* PtSnO<sub>4</sub>, ultrathin sheet: PBEsol ionization energy 7.29 eV